Computed values

compound; space group; case; method; remark; interaction energy of the pair (negative for attraction) [eV]
BaNb6ZnO9; Pmm2; middle pair; PBEsol; doubtful; 0.222
Zn4NiP7; P1; close pair; PET-OMat-S (machine-learned potential); -; -1.204
InAg8Te6; P1; two solute atoms near each other; PET-OMAD-S (machine-learned potential); doubtful: the cells may differ in a second way, such as a distortion that only some of them made, so their differences needn't come from the stated change; -0.136
Ru8PtRh3; C2; two widely spaced dopants; TM; doubtful: it includes the strain energy of another functional's geometry; 0.106